According to r2SCAN, a (111)-oriented surface of CoV in Fd-3m has a surface energy per unit area of 2.52 J/m^2.
At the r2SCAN level, FeGa5Ir6 in Immm shows a maximum local magnetic moment of 3.37 μ_B, a saturation magnetization of 0.32 T, an absolute value of the spin polarization at EF of 38 % and a ferromagnetic stabilization energy relative to the lowest competing magnetic order of 20 meV per magnetic atom.